Computed values

crystal	space group	functional	result	measured
Ba(SCN)2	P-4m2	r2SCAN meta-GGA	volumetric mass density 2.58 g/cm³; cohesive energy (E_coh) 5.21 eV/atom	-
β-magnesium dichloride	-	r2SCAN+rVV10	volumetric mass density 2.39 g/cm³; E_hull (compound itself excluded from the hull) -1063 meV per atom; cohesive energy (E_coh) 3.71 eV/atom	MgCl2 (R-3m): cohesive energy = 1032.4 kJ/mol (enthalpy of atomisation at 298 K); MgCl2 (hexagonal, R-3m): density = 2320 kg/m³ (298 K)